DFT results

Compound	Symmetry	Functional	Remark	Maximum zone-center phonon frequency (no LO-TO splitting) [cm^-1]
Ba₂OTe	R3̄m, #166	SevenNet-0 (machine-learned potential)	without LO-TO splitting	203
In₂PAs	P4̄m2, #115	PET-OMAD-S (machine-learned potential)	without LO-TO splitting	297